Simulation summary

PtF5 (space group P2_1/c) | optB88-vdW//rev-vdW-DF2 (remark: not checked against measurements; open d shells are described poorly without a U) | E_form: -1.29 eV per atom